DFT results

formula  space group  measured  functional  formation energy [eV/atom]
LiNbO3  Pna21  LiNbO3 (R3c): formation enthalpy = -1338 kJ/mol  r2SCAN  -2.77